DFT results

Formula  Symmetry  Case  Theory  Remark  Highest Γ-point phonon frequency [cm-1]
ordered Hg₀.₂₅Cd₀.₇₅Te  I4̄2m  -  DFT (PBEsol)  without LO-TO splitting  154
Nb-V-Au compound NbVAu₂  P4/mmm  (110) in-plane biaxial strain of +1.5%  hybrid DFT (HSE06)  without LO-TO splitting  204